Computed values

* TiInF4 [P-43m]: r²SCAN magnetization M 0.17 μB per atom
* Sr3P4 [Fdd2], (010) surface, 4.3 Å slab: optB88-vdW (remark: doubtful: it includes the strain energy of another functional's geometry) E_surf 0.71 J/m²
* Y2PtZn [P4/mmm]: r²SCAN density of states N(E) averaged over approximately E_F ± 0.2 eV 0.530 states/eV per atom, average v_F 5.144 10⁵ m/s
* Pb2BrI3 [P3m1], neutral Br monovacancy (V_Br), 24-atom cell, chemical potentials of the pure elements: PBE+D3 (remark: doubtful: it includes the strain energy of another functional's geometry) E_form 2.91 eV